DFT results

When the (111) surface of SnTe2 in Pa-3 is calculated with DFT-r2SCAN, the specific surface energy is 0.13 J/m^2.